First-principles data

RhPdTlF₆ (P312) / r²SCAN / formation energy: -1.71 eV/atom
Ga₄Mg₇Sr₃ (C2/m) / r²SCAN / formation energy: -0.29 eV/atom
Pd₄SbP (Cmc2₁) / r²SCAN / formation energy: -0.47 eV/atom
CrBaSbO₆ (P312) / r²SCAN+U / formation energy: -2.11 eV/atom
Sc3PtAl3Ge2 (P-62m) / r²SCAN / formation energy: -0.95 eV/atom
In₂ScBiO₆ (R3) / r²SCAN / formation energy: -2.13 eV/atom
FeGaF5 (C2/m) / r²SCAN+U / formation energy: -2.73 eV/atom
NiK₄F₆ (R-3c) / r²SCAN+U / formation energy: -2.82 eV/atom
KNbCl₆ (potassium hexachloroniobate(V)) (C2/c) / r²SCAN+rVV10 / formation energy: -1.80 eV/atom
C4H12O14P2Zn (P-1) / r²SCAN+rVV10 / formation energy: -1.26 eV/atom
Co₁₂Ge₄C (P4/mmm) / r²SCAN / formation energy: 0.08 eV/atom
Sc2In3Ga3 (Pmmm) / r²SCAN / formation energy: -0.42 eV/atom
Nb₂BaAs₂ (I4/mmm) / r²SCAN / formation energy: -0.90 eV/atom
In₃ZnZr₅ (P6₃/mcm) / r²SCAN / formation energy: -0.39 eV/atom
Ti2Pd2Cu3 (C2/m) / r²SCAN / formation energy: -0.33 eV/atom
Pt₃Pd₂Ti₄ (C2/m) / r²SCAN / formation energy: -0.83 eV/atom